Formula  System  Theory  Remark  Ionization potential [eV]
InS  sheet, on the lattice of InSe  HSEsol  -  6.7
BN  sheet  DFT-LDA  -  6.2
NiBr₂  2D sheet  DFT (PBEsol)  -  5.7
SnO  2D sheet  DFT (PBEsol)  doubtful: it relaxed to a cell whose proportions differ from the given one's by over 8%  5.5
BiSbTe₃  2D sheet  PBE+D3  -  5.2
BiSb₅Te₉  2D sheet, +2% uniaxial strain along a shortest lattice vector, other dimensions held  WC  -  5.0
ordered InSe₀.₅S₀.₅  2D sheet  DFT-LDA  doubtful  6.4
MoSeTe  2D sheet  revPBE  doubtful  5.4